{"compound": "WTeCl₉", "space_group": "P1̄, #2", "method": "r²SCAN+U+rVV10", "mean spins with what they induce (W) [μB]": 1}
{"compound": "CsZnCrSe3", "space_group": "P21/m", "method": "r²SCAN+rVV10", "mean spins with what they induce (Cr) [μB]": 3}
{"compound": "CrMnAsO₆", "space_group": "P4₂nm, #102", "method": "r²SCAN+U", "mean spins with what they induce (Mn) [μB]": 3, "mean spins with what they induce (Cr) [μB]": 3}
{"compound": "zinc manganese selenide (ZnMnSe₂)", "space_group": "P3m1, #156", "method": "r2SCAN meta-GGA", "mean spins with what they induce (Mn) [μB]": 4.87}
{"compound": "double perovskite WFeCa₂O₆", "method": "r²SCAN+U", "mean spins with what they induce (Fe) [μB]": 4}
{"compound": "titanium iron arsenide (TiFeAs)", "space_group": "P4/nmm, #129", "method": "r2SCAN meta-GGA", "mean spins with what they induce (Fe) [μB]": 2.08}
{"compound": "LiGd3SiS7", "space_group": "P63", "method": "r2SCAN meta-GGA", "mean spins with what they induce (Gd) [μB]": 7}
{"compound": "hafnium iron phosphide (Hf₂FeP)", "space_group": "P2₁/m, #11", "method": "r2SCAN meta-GGA", "mean spins with what they induce (Fe) [μB]": 1.56}
{"compound": "CuC₄N₁₀H₁₀Cl₂", "space_group": "P1̄, #2", "method": "r²SCAN+rVV10", "mean spins with what they induce (Cu) [μB]": 1}
{"compound": "iron vanadium oxide (FeVO₄)", "space_group": "Cmcm, #63", "method": "r²SCAN+U", "mean spins with what they induce (Fe) [μB]": 5}
{"compound": "CrAsSe₃", "space_group": "Pnma, #62", "method": "r²SCAN+rVV10", "mean spins with what they induce (Cr) [μB]": 3}
{"compound": "cadmium manganese indium sulfide (CdMnIn₄S₈)", "space_group": "P4̄, #81", "method": "r²SCAN+rVV10", "mean spins with what they induce (Mn) [μB]": 5}
{"compound": "barium indium molybdenum fluoride (BaInMoF₆)", "space_group": "P3̄, #147", "method": "r²SCAN+U", "remark": "Some of its fitted couplings may be false, so none of these values can be relied on", "mean spins with what they induce (Mo) [μB]": 3}
{"compound": "Rb₃GdB₂O₆", "space_group": "P3̄m1, #164", "method": "r2SCAN meta-GGA", "mean spins with what they induce (Gd) [μB]": 7}
{"compound": "Mn", "space_group": "Im3̄m, #229", "method": "r2SCAN meta-GGA", "mean spins with what they induce (Mn) [μB]": 3.84}
{"compound": "bismuth manganese vanadium oxide (BiMnVO₅)", "space_group": "P1̄, #2", "method": "r²SCAN+U", "mean spins with what they induce (Mn) [μB]": 5}
{"compound": "Eu₂H₃I", "space_group": "P3̄m1, #164", "method": "r²SCAN+U", "mean spins with what they induce (Eu) [μB]": 6.99}
{"compound": "vanadium chloride (VCl₃)", "space_group": "P1̄, #2", "method": "r²SCAN+U+rVV10", "mean spins with what they induce (V) [μB]": 2}
{"compound": "TiVAt6", "space_group": "P-31m", "method": "r2SCAN meta-GGA", "mean spins with what they induce (V) [μB]": 2.82}
{"compound": "thallium nickel tin oxide (Tl₂NiSnO₆)", "space_group": "C2, #5", "method": "r²SCAN+U", "mean spins with what they induce (Ni) [μB]": 2}
{"compound": "MnCuLa₂Sr₂O₈", "space_group": "C2/m, #12", "method": "r2SCAN meta-GGA", "mean spins with what they induce (Cu) [μB]": 0.64, "mean spins with what they induce (Mn) [μB]": 2.99}
{"compound": "FeS₂O₈", "space_group": "C2/m, #12", "method": "r²SCAN+U+rVV10", "mean spins with what they induce (Fe) [μB]": 4}
{"compound": "V-Mn-Ni compound V₃Mn₂Ni", "space_group": "P4/mmm, #123", "method": "r2SCAN meta-GGA", "remark": "may be wrong, to judge by measurements", "mean spins with what they induce (Mn) [μB]": 2.44}
{"compound": "zirconium vanadium oxide (ZrVO₄)", "space_group": "P2/c, #13", "method": "r²SCAN+U", "mean spins with what they induce (V) [μB]": 1}
{"compound": "GeVB₂O₆", "space_group": "R3̄, #148", "method": "r²SCAN+U", "mean spins with what they induce (V) [μB]": 3}
{"compound": "yttrium manganese aluminum carbide (Y₂MnAlC)", "space_group": "P4/mmm, #123", "method": "r2SCAN meta-GGA", "mean spins with what they induce (Mn) [μB]": 3.15}
{"compound": "barium chromium tantalum oxide (Ba₃Cr₂TaO₉)", "space_group": "Ama2, #40", "method": "r²SCAN+U", "mean spins with what they induce (Cr) [μB]": 2.5}
{"compound": "PtMnTeO₆", "space_group": "P3̄1c, #163", "method": "r²SCAN+U", "mean spins with what they induce (Mn) [μB]": 5}
{"compound": "CrPSe₃", "space_group": "P2₁/m, #11", "method": "r2SCAN meta-GGA", "mean spins with what they induce (Cr) [μB]": 3}
{"compound": "lithium actinium manganese oxide (LiAc₃Mn₂O₉)", "space_group": "P3̄m1, #164", "method": "r²SCAN+U", "mean spins with what they induce (Mn) [μB]": 3}
{"compound": "V₄S₉Br₄", "space_group": "P4/nmm, #129", "method": "r2SCAN meta-GGA", "remark": "With all its spins parallel, the crystal lies 44 meV per spin above this order in r2SCAN+rVV10, which is far more than in the model. So its spins don't follow the model, and none of these values can be relied on", "mean spins with what they induce (V) [μB]": 1.29}
{"compound": "MgMnV4O12", "space_group": "P1", "method": "r²SCAN+U", "mean spins with what they induce (Mn) [μB]": 4}